Calculated properties

At the r²SCAN level, Bi2Re3O12 (P4/mmm, No. 123) shows a lattice-mismatch strain on (001)-oriented cubic LaAlO3 for the best match that retains its symmetry of 0.90 %, an area of the smallest supercell lattice-matched to cubic LaAlO3(001) within 2% of 14 Å², an epitaxial strain on cubic LaAlO3(001) (best simple lattice match that preserves symmetry) of 0.90 % and an epitaxial strain on cubic LaAlO3(001) (best simple lattice match) of 0.9 %.